H-covered GaN(0001), reaction AlCH3(g) + H* → AlH(CH3)* (insertion in a surface bond) at a surface Ga atom, H on three top atoms in four, 1.05 nm² cell by r2SCAN+rVV10 → q_Bader of the reacting Ga atom at the TS 1.23 e, q_Bader of the reacting H atom at the TS -0.71 e, q_Bader of the reacting Al atom at the TS 2.30 e